HSE06 run on hexagonal SrPdAs (P6_3/mmc, no. 194), cobalt incorporated on the palladium sublattice, 1 in 8 (remark: doubtful) finished: N(E) within ~0.4 eV of EF = 0.246 states/eV per atom
PBEsol run on La5Pb3Se (P63/mcm), neutral Xe interstitial, 36-atom cell finished: N(E) within ~0.4 eV of EF = 0.763 states/eV per atom
r²SCAN+SOC run on hexagonal Zr10In3Bi3 (P-62m, no. 189), neutral zirconium-on-bismuth antisite, 32-atom cell finished: N(E) within ~0.4 eV of EF = 0.700 states/eV per atom
HSE06 run on Hf3Zr2C3N2 (Cm), B substituting for C (site 3 of 3), 1 in 9 finished: N(E) within ~0.4 eV of EF = 0.169 states/eV per atom
r²SCAN+SOC run on monoclinic ordered Sn0.2Ge0.6Si0.2 (Cm, no. 8), neutral vacancy on the silicon sublattice (site 2 of 2), 30-atom cell finished: N(E) within ~0.4 eV of EF = 0.208 states/eV per atom
PBEsol run on orthorhombic ordered W0.5Mo0.5C (Imm2, no. 44), sulfur incorporated on the carbon sublattice (next to 4 Mo and 2 W), 1 in 16 finished: N(E) within ~0.4 eV of EF = 0.181 states/eV per atom
HSE06 run on hexagonal Ru2Co3Cu5 (P-6m2, no. 187), iron incorporated on the ruthenium sublattice, 25% Fe finished: N(E) within ~0.4 eV of EF = 0.354 states/eV per atom, spin polarization near EF = -22.09 %, net μ_spin per cell = 18.7 μ_B, largest single-site spin moment (m_max) = 3.248 μ_B
r²SCAN+SOC run on cubic ordered W0.75Mo0.25 (Fm-3m, no. 225), neutral molybdenum-on-tungsten antisite (next to 4 Mo and 4 W), 32-atom cell (remark: doubtful) finished: N(E) within ~0.4 eV of EF = 0.506 states/eV per atom
r²SCAN run on tetragonal LaAu2GaSi (P4/nmm, no. 129) finished: N(E) within ~0.4 eV of EF = 0.349 states/eV per atom
OFR2 run on InGa3 (P4mm) finished: N(E) within ~0.4 eV of EF = 0.383 states/eV per atom
PBEsol run on tetragonal Hf5Cu3 (P4/mmm, no. 123), neutral vacancy on the hafnium sublattice (site 3 of 3), 32-atom cell finished: N(E) within ~0.4 eV of EF = 0.922 states/eV per atom
LDA run on trigonal Mg3ZrCu8 (P3m1, no. 156), cobalt incorporated on the copper sublattice (site 1 of 4), 1 in 24 finished: N(E) within ~0.4 eV of EF = 0.513 states/eV per atom, spin polarization near EF = -9.09 %, net μ_spin per cell = 1.084 μ_B, largest single-site spin moment (m_max) = 0.875 μ_B